Calculated properties

1. 4H-SiC, defect pair of B replacing C and Al replacing Si (BC–AlSi), 4H polytype, charge -1, spin 1/2, on the hexagonal site of Si and the quasi-cubic site of C, about Cs symmetry, nucleus: C with 4 Si at 1.87 to 1.91 Å, 2.98 Å from the atom with the most spin, mean of 2 alike: PBEsol on HSE06 geometries A_iso(¹³C) 12.9 MHz, dipolar ¹³C hyperfine coupling constant T (A∥ = a_iso + 2T) 5.90 MHz, spin-up minus spin-down electron count in the atom's Voronoi cell 0.056 electrons
2. cubic diamond (C), defect pair of a C interstitial and Al at a substitutional site (Cᵢ–Al_{C}), charge -2, spin 1/2, about Cs symmetry, nucleus: C with 3 C at 1.32 to 1.40 Å, part of the defect and with the most spin: DD-PBE0 on HSE06 geometries A_iso(¹³C) 71.1 MHz, dipolar ¹³C hyperfine coupling constant T (A∥ = a_iso + 2T) 76.7 MHz, spin-up minus spin-down electron count in the atom's Voronoi cell 0.643 electrons